Calculated properties

When a 2D sheet of monoclinic Mo₂SeTe₃ [P2/m] (1L) is calculated with HSE06, the calculated bandgap energy is 1.58 eV. When orthorhombic GaPdY [Pnma] is calculated with r²SCAN+SOC, the N(E) within ~0.4 eV of E_F is 0.564 states/eV per atom. We ran HSE06 on tetragonal BiPdMg₂(110) [P4/mmm] (7.0 Å thick layer) and found that its work function is 3.87 eV. When the (10-10) surface of La3ZnAl3Si2 [P-62m] (12.5 Å film) is calculated with PBEsol, the N(E) within ~0.2 eV of E_F is 0.381 states/eV per atom. We ran r2SCAN on hexagonal Ti₄GeC₂Bi(11-20) [P-6m2] (4.7 Å thick layer) and found that its surface energy σ is 1.83 J/m². We ran PBEsol on the neutral point defect Va_Ru in cubic Ir₇Ru [Fm-3m] (32 atoms per supercell) and found that its N(E) within ~0.4 eV of E_F is 0.910 states/eV per atom. We ran r2SCAN on the point defect Si_Bi in monoclinic Ba₂SrNBi [P2/m] (on 1 of 6 sublattice sites) and found that its calculated energy separation between the highest filled and lowest empty states is 0.000 eV. When substitutional vanadium on the tungsten site in tetragonal Ti₃WC₄ [I4/mmm] (on 1 of 4 sublattice sites) is calculated with r²SCAN+SOC, the N(E) within ~0.4 eV of E_F is 0.294 states/eV per atom. We ran HSE06 on triclinic Zn₄Ag₄Au₅ [P-1] (remark: doubtful) and found that its N(E) within ~0.4 eV of E_F is 0.272 states/eV per atom. We ran PBEsol on BaI4 [P-1] and found that its VRH shear modulus G is 5.25 GPa, its VRH Young's modulus is 13.56 GPa, its ν (Hill average) is 0.291, its v_L (polycrystal) is 1.933 km/s and its transverse elastic wave velocity in the polycrystal is 1.050 km/s. When hexagonal NiPdCo₂(11-20) [P-6m2] (6.4 Å thick layer) is calculated with PBEsol, the mean nearest-neighbour distance is 2.393 Å, the distance between the top and bottom atomic planes of the slab is 5.534 Å and the separation of the closest pair of atoms is 2.305 Å. When LaRhGa3 [I4mm] is calculated with r²SCAN+SOC, the N(E) within ~0.2 eV of E_F is 0.560 states/eV per atom. We ran PET-OMat-S+D3(BJ) (machine-learned potential) on monoclinic BiSbSeTe₂ [Cm] and found that its heat of formation is -0.21 eV atom⁻¹. We ran LDA on Ga4N2AsSb [P-4m2] (remark: doubtful) and found that its N(E) within ~0.4 eV of E_F is 0.193 states/eV per atom. When rhombohedral Ga₄HgAs₄S(11-20) [R3m] (6.0 Å thick layer) is calculated with HSE06, the mean nearest-neighbour distance is 2.411 Å, the distance between the top and bottom atomic planes of the slab is 4.507 Å and the separation of the closest pair of atoms is 2.218 Å. We ran optPBE-vdW on the point defect In_Ca in double perovskite CoCa₂TeO₆ (on 1 of 8 sublattice sites) and found that its total spin magnetic moment of the cell is 11 μ_B and its max. atomic spin moment m_s is 2.440 μ_B. We ran HSE06 on hexagonal PdEuP [P6₃/mmc] and found that its max. atomic spin moment m_s is 6.621 μ_B. We ran PBEsol on cubic AgPdSc₂(110) [Fm-3m] (9.4 Å thick layer) and found that its surface energy σ is 1.28 J/m². When the point defect As_Ge in rhombohedral GeSi₇ [R-3m] (biaxially strained by +0.8% in the (0001) plane ({111} in cubic notation), 14.3% replaced by arsenic) is calculated with r²SCAN+D3(BJ), the N(E) within ~0.4 eV of E_F is 0.432 states/eV per atom. We ran HSE06 on In substituting for Ga in zinc-blende GaAs [F-43m] (1 in 27) (remark: doubtful: it includes the strain energy of another functional's geometry) and found that its substitution energy E_sub is 0.39 eV. We ran HSE06 on orthorhombic InTi(001) [Pmma] (10.2 Å thick layer) and found that its calculated bandgap energy is 0.00 eV. We ran PBEsol on orthorhombic Ni₄PtCo₂(100) [Imm2] (5.1 Å thick layer) and found that its magnetic moment per atom is 1.02 Bohr magnetons per atom. When As substituting for Si (next to 2 Si and 6 Zr) in ZrSi2 [C2/c] (1 in 20) is calculated with HSE06, the N(E) within ~0.4 eV of E_F is 0.255 states/eV per atom. When the point defect Hf_W (site 2 of 2) in hexagonal Mo₃W₄C₇ [P-6m2] (Hf doping level: 8.33%) is calculated with r²SCAN+SOC, the N(E) within ~0.4 eV of E_F is 0.228 states/eV per atom.